Simulation summary

IGZO (ZnInGaO₄) in R3m, N_O, at the 3a Wyckoff position with 3 Ga nearest neighbours, average distance 1.91 Å; HSE06; shortest N–Ga separation, defect charge +1: 1.97 angstrom; Δr(N) from the lattice site, q = +1: 0.03 angstrom; shortest N–Ga separation, defect charge 0: 1.93 angstrom; Δr(N) from the lattice site, q = 0: 0.02 angstrom; shortest N–Ga separation, defect charge -1: 1.87 angstrom; Δr(N) from the lattice site, q = -1: 0.09 angstrom